Simulation summary

With r2SCAN+U, we obtain for AgCu3Co4O12 in Im-3 an Ag magnetic moment of 0.31 μB, a Co magnetic moment of 0.05 μB and an O magnetic moment of 0.12 μB. Calculations on monoclinic K3Zn2O4 in C2/c with r2SCAN yield a Zn magnetic moment of 0.08 μB. With r2SCAN, we obtain for monoclinic Cu3RuCl2F6 in C2/m a Ru magnetic moment of 0.91 μB and a Cl magnetic moment of 0.05 μB. Calculations on orthorhombic LaY3Ga2 in Pmc21 with r2SCAN yield a La magnetic moment of 0.26 μB. Calculations on monoclinic K3MnCr2Se6 in C2/m with r2SCAN yield a Mn magnetic moment of 3.97 μB and a Cr magnetic moment of 2.99 μB. With r2SCAN, we obtain for hexagonal GdRu3B2 in P6/mmm a Gd magnetic moment of 7.12 μB and a Ru magnetic moment of -0.24 μB. Calculations on monoclinic CuPuSnS3 in P21/m with r2SCAN yield a Pu magnetic moment of 4.74 μB. With r2SCAN, we obtain for monoclinic Rb3ReBr2F6 in C2/m a Re magnetic moment of 0.91 μB. Calculations on tetragonal Mn2VF8 in I-42m with r2SCAN+U yield a Mn magnetic moment of 4.15 μB and a V magnetic moment of 1.06 μB. With r2SCAN, we obtain for monoclinic PtAu2F8 in P21/c a Pt magnetic moment of 0.07 μB and an Au magnetic moment of 0.50 μB. With r2SCAN, we obtain for orthorhombic Na2YbWO4(PO4) in Ibca an Yb magnetic moment of 0.95 μB. Calculations on tetragonal Zn2Fe7O12 in I41/amd with r2SCAN+U yield a Zn magnetic moment of 0.03 μB. With r2SCAN, we obtain for CeSi3N5 in P212121 a Ce magnetic moment of 0.94 μB. With r2SCAN+rVV10, we obtain for orthorhombic Fr2CoMnS4 in Fddd a Co magnetic moment of 2.39 μB, a Mn magnetic moment of -3.11 μB and a S magnetic moment of 0.15 μB. With r2SCAN+U, we obtain for rhombohedral InCr(BO3)2 in R-3 a Cr magnetic moment of 2.47 μB. With r2SCAN, we obtain for tetragonal Ba2PdO2F2 in I4/mmm a Pd magnetic moment of 0.09 μB.